Calculated properties

Within r2SCAN, SrMgB2O5 (P21/c) is found to have a stiffness coefficient c11 of 92.8 GPa, a stiffness coefficient c12 of 45.2 GPa, a stiffness coefficient c13 of 51.6 GPa, a stiffness coefficient c22 of 213 GPa, a stiffness coefficient c23 of 80.5 GPa and a stiffness coefficient c33 of 235 GPa.